Simulation summary

platinum aluminum gallium arsenide Pt<sub>10</sub>AlGaAs<sub>2</sub> (I4/mmm) | HSE06 | calculated electronic band gap 0.0 eV
K<sub>3</sub>AsS<sub>4</sub> (I-42m) | GW (G₀W₀@PBEsol) | calculated electronic band gap 4.3 eV
BTe<sub>3</sub>O<sub>3</sub>F<sub>15</sub> (P6<sub>3</sub>/m), +3% biaxial strain in (0001), no Poisson relaxation | GW (G₀W₀@r2SCAN) | calculated electronic band gap 9.1 eV
Cd2SnZnO4 (P2/m), at 16 GPa | HSE06 | calculated electronic band gap 0.0 eV
strontium bismuth lead oxide SrBi<sub>2</sub>PbO<sub>6</sub> (R3) | r2SCAN | calculated electronic band gap 2.2 eV
La3Ni2N3P2 (I4/mmm) | HSE06 | calculated electronic band gap 0.0 eV
potassium gold selenide KAuSe (Cmcm) | HSEsol | calculated electronic band gap 2.7 eV
intermetallic MnFeCo<sub>3</sub>Ni<sub>3</sub> (Cccm), biaxially strained by -2% in the (001) plane | PBEsol+DMFT | calculated electronic band gap 0.0 eV
AlIn<sub>3</sub>As<sub>2</sub>Sb<sub>2</sub> (Amm2) | PBEsol | calculated electronic band gap 0.0 eV
cesium potassium zirconium selenide Cs<sub>2</sub>K<sub>2</sub>ZrSe<sub>4</sub> (C222) | DD-RSH-CAM | calculated electronic band gap 4.7 eV
SrAg4Zn (P-6m2), +3% biaxial strain in the (0001) plane, other dimensions held | HISS | calculated electronic band gap 0.0 eV
Ta3ReS6Se2 (Imm2) | HSE06+D3(BJ) | calculated electronic band gap 0.0 eV
Zn2SiO4 (I-42d), at 5 GPa | r2SCANh | calculated electronic band gap 4.5 eV [experiment: Zn2SiO4 (willemite, R-3) at ambient pressure: band gap = 5.4 eV]
In6S2OSe6 (Imm2) | GW (G₀W₀@r2SCAN) | calculated electronic band gap 2.2 eV
Co4PdAl5 (P4/mmm) | LDA | calculated electronic band gap 0.0 eV
Sn<sub>2</sub>InAlBa<sub>4</sub>As<sub>2</sub> (Pm) | WC | calculated electronic band gap 0.0 eV
AlBiO3 (C2/m) | TASK | calculated electronic band gap 3.6 eV
Ag6SnSO8 (I41/amd), -1% biaxial strain in the (110) plane | GAM | calculated electronic band gap 0.0 eV
lead tin niobium oxide Pb<sub>2</sub>SnNb<sub>3</sub>O<sub>9</sub> (Cmmm), strained +3.38% in shear between [100] and [001] | r2SCAN-L | calculated electronic band gap 0.0 eV
TaI<sub>3</sub>Br (C2/m) | HSE06+D3(BJ) | calculated electronic band gap 0.9 eV
post-aragonite CaCO<sub>3</sub>, under an applied pressure of 2 GPa | DD-RSH-CAM | calculated electronic band gap 8.7 eV
CS<sub>2</sub> (P4<sub>2</sub>/mnm) | AK13 | calculated electronic band gap 3.6 eV
Hg<sub>4</sub>S<sub>2</sub>SeTe (P3m1) | r2SCAN | calculated electronic band gap 0.0 eV
C<sub>28</sub>H<sub>24</sub>N<sub>2</sub>O<sub>4</sub>S<sub>4</sub> (P-1), under an applied pressure of 3 GPa | revPBE0 | calculated electronic band gap 2.1 eV